Calculated properties

melt-quenched amorphous Si0.54B0.4Li0.06O1.71 / r²SCAN (remark: a learned potential made the glass) / static dielectric constant: 3.991
melt-quenched amorphous Ge0.35Te0.34S0.31 / r²SCAN (remark: a learned potential made the glass) / static dielectric constant: 15.900
melt-quenched amorphous B0.38Al0.32Si0.3O1.65 / r²SCAN (remark: a learned potential made the glass) / static dielectric constant: 4.409
melt-quenched amorphous Ta0.71Al0.18Ba0.11O2.15 / r²SCAN (remark: a learned potential made the glass) / static dielectric constant: 15.677
melt-quenched amorphous Ge0.48Te0.37S0.15 / r²SCAN (remark: a learned potential made the glass) / static dielectric constant: 28.588
melt-quenched amorphous Ta0.43Ti0.33Si0.24O2.21 / r²SCAN (remark: a learned potential made the glass) / static dielectric constant: 15.859
melt-quenched amorphous BNH (atomic ratio B:N:H = 63:7:30, ρ = 1.746 g/cm³) / r²SCAN (remark: a learned potential made the glass) / static dielectric constant: 6.758
melt-quenched amorphous Hf0.52Y0.37Ti0.11O1.81 / r²SCAN (remark: a learned potential made the glass) / static dielectric constant: 19.494
amorphous Hf60La35Al5 oxide / r²SCAN (remark: a learned potential made the glass) / static dielectric constant: 20.792
melt-quenched amorphous silicon aluminum yttrium oxynitride (Si0.65Al0.22Y0.13O0.765N0.706) / r²SCAN (remark: a learned potential made the glass) / static dielectric constant: 8.749
melt-quenched amorphous Se0.81Si0.11Te0.08 / r²SCAN (remark: a learned potential made the glass) / static dielectric constant: 8.714